* Cs2BeSiO4 in No. 216: r2SCAN r2SCAN high-frequency relative permittivity 3.27
* Ga4AlAs5 in No. 36: r2SCAN r2SCAN high-frequency relative permittivity 10.27
* KBiO2 in C2/c: r2SCAN r2SCAN high-frequency relative permittivity 4.08
* KI in P63/mmc: r2SCAN r2SCAN high-frequency relative permittivity 2.77 [measured: KI (rock-salt, Fm-3m): electronic permittivity 2.69 (square of optical refractive index)]
* Ca(OH)2 (calcium hydroxide) in No. 164: r2SCAN r2SCAN high-frequency relative permittivity 2.56
* BeSiN2 in P41212: r2SCAN r2SCAN high-frequency relative permittivity 4.14
* TiOCl2 (titanyl chloride) in No. 44: r2SCAN r2SCAN high-frequency relative permittivity 4.29
* AcScO3 in No. 167: r2SCAN r2SCAN high-frequency relative permittivity 4.54
* Sr2AlNbO6 (strontium aluminum niobate) in No. 164: r2SCAN r2SCAN high-frequency relative permittivity 4.11
* SrAl2Se4 in No. 66: r2SCAN r2SCAN high-frequency relative permittivity 4.89
* GeSiO4 in No. 109: r2SCAN r2SCAN high-frequency relative permittivity 3.60
* Na4PbO4 (sodium orthoplumbate) in No. 2: r2SCAN r2SCAN high-frequency relative permittivity 3.19